Computed values

formula, symmetry, case, theory, remark, result
Pd2Si, P-62m, "dissolved In, rich limits set by the pure elements or spontaneous vacancies, ignoring other compounds", PBEsol on r2SCAN geometries, the same calculation in r2SCAN missed its lab check; this route is in doubt, "equilibrium E_a for Pd-vacancy-assisted diffusion from the ground-state site, Pd-rich 5.59 eV; activation energy for Pd-vacancy-mediated diffusion at equilibrium under Si-rich conditions, referenced to the most stable site 1.75 eV"
the reaction cyclo[CH2CH2CH2CHCH]* → cyclo[CH2CH2CHCHCH]* + H* on Rh(100), -, -, harmonic transition-state theory on rev-vdW-DF2, this method missed its lab check on barriers, "log10(k_f/s⁻¹) at 200 °C 11.2; log10(k_f/s⁻¹) at 300 °C 11.6; log10(k_f/s⁻¹) at 400 °C 11.8; log10 k_b (s⁻¹ per site, unit coverages) at 300 °C 7.0; log10 of the reaction probability per incident gas molecule at 300 °C 0.0"